First-principles data

Q: What does HSE06 give for a vacant Ti site in anatase O2Ti (most stable configuration of each charge state) (remark: a doubtful state; the supercell may bias an open shell's anisotropy; it may have changed its form; not checked against measurements)?
A: The hydrostatic strain-induced shift in formation energy for charge state q = 0 at ΔV/V = +1.5% is -205 meV and the change in defect formation energy at +2% biaxial strain in the (001) plane for charge state 0 is -299 meV.